{"compound": "AgCoLa2N", "space_group": "P4/mmm", "method": "r²SCAN", "resistivity times mean free path along worst axis [×10⁻¹⁶ Ω m²]": 25.0}
{"compound": "GaTaTi2C2", "space_group": "P63/mmc", "method": "r²SCAN", "resistivity times mean free path along worst axis [×10⁻¹⁶ Ω m²]": 20.3}
{"compound": "AlGaSr", "space_group": "P4/nmm", "method": "r²SCAN", "resistivity times mean free path along worst axis [×10⁻¹⁶ Ω m²]": 178}
{"compound": "BaLa2MgCo", "space_group": "P4/mmm", "method": "r²SCAN", "resistivity times mean free path along worst axis [×10⁻¹⁶ Ω m²]": 23.5}